First-principles data

GFN1-xTB (tight binding) gives In₃Al₂As₅ (space group R3m, rhombohedral) (+4.5% [0001] uniaxial strain) a mean atomic volume of 25.3 Å3/atom. r2SCAN predicts that MgYCu₂ (space group Fm3̄m, cubic) has an elastic stiffness constant C44 of 21.19 GPa, a ν_VRH of 0.362, a longitudinal wave speed c_L in a polycrystal of 4.376 km/s, a S-wave velocity of the polycrystalline material of 2.034 km/s and a Debye temperature (elastic) of 259.7 K. SevenNet-l3i5 (machine-learned potential) predicts that AuGaS₂ (space group I4̄2m, tetragonal) has a shear modulus (VRH average) of 8.25 GPa, a Young's modulus E in the Hill approximation of 22.31 GPa, an elastic stiffness constant C11 of 47.12 GPa, an elastic stiffness constant C12 of 31.87 GPa, an elastic stiffness constant C13 of 11.69 GPa and an elastic stiffness constant C33 of 32.82 GPa. PET-OMAD-S (machine-learned potential) gives In₂AlN₃ (space group P3m1, trigonal) a directionally averaged lattice thermal conductivity κ_L at 300 K of 52.41 W/m·K, a lattice thermal conductivity perpendicular to the c axis at 300 K of 57.70 W/m·K, a c-axis lattice thermal conductivity at 300 K of 41.83 W/m·K and a lattice thermal conductivity (κ_xx + κ_yy + κ_zz)/3 at 300 K with one isotope per element of 52.75 W/m·K. PBEsol gives Ta₃AsP₂ (space group P6̄m2, hexagonal) (remark: without LO-TO splitting) a highest optical phonon frequency at Γ of 401 1/cm. r2SCAN predicts that V₃C₄ (space group Immm, orthorhombic) has a lowest Γ-point phonon frequency excluding acoustic modes (imaginary reported as negative) of -186.4 1/cm. r2SCAN+D3(BJ)-ATM predicts that SrPtSO6 (space group P312) (remark: without LO-TO splitting) has a highest optical phonon frequency at Γ of 755 1/cm. TM gives NiCuIn₄ (space group P4/mmm, tetragonal) (pressurized to 1.5 GPa) a mean atomic volume of 19.3 Å3/atom.